Calculated properties

post-perovskite CaSnO3, (011) face, terminated by O over O and O, from the bulk band edges by r2SCAN meta-GGA -> electron affinity 4.3 eV
ordered Sr0.5Ca0.5O in I4_1/amd, no. 141, Co_Ca, under the most favorable growth conditions for the defect by r2SCAN with HSE06 band edges -> formation energy with Fermi level at valence band top (charge -3) 15.07 eV
Ba2TiSnO6 in Fm-3m, Ti on Sn's site, in the growth that favours it most by r2SCAN with HSE06 band edges (remark: further charges may be stable) -> formation energy with Fermi level in mid gap 0.19 eV
TiAl3 in I4/mmm, no. 139, isolated Sn solute atom by r2SCAN meta-GGA (remark: it replaces Al; with a chemical potential of -0.34 eV for the replaced atom) -> heat of solution from its element 0.20 eV